MACE-MPA-0 (machine-learned potential) run on IrTi (Cmmm) finished: formation energy = -0.86 eV/atom
RPA@r2SCAN run on Ru3Ir (P6_3/mmc) finished: formation energy = -0.08 eV/atom
HSE12s run on Sn4Rh4CaSr (Cmmm), uniaxially strained by +1.5% along [001] finished: theoretical band gap = 0.00 eV
DFT (r2SCAN) run on SnCaAu2S3Te (Cm) finished: theoretical smallest direct gap = 1.351 eV
vdW-DF3-opt2 run on Zn5Ga (P-3m1), lattice parameters set to GaAl5 values finished: density of states within about 0.2 eV of the Fermi level = 0.323 states/eV per atom
DFT (PBEsol) run on CoFeWSi (F-43m) (remark: without LO-TO splitting) finished: highest zone-center phonon frequency = 295 cm-1
sX-LDA run on RhAgCaH6 (F-43m) finished: theoretical band gap = 3.28 eV
rVV10 run on GaInSSe2 (R3m) finished: elastic constant C33 = 48.61 GPa, elastic constant C44 = 9.15 GPa, Poisson's ratio (Hill average) = 0.295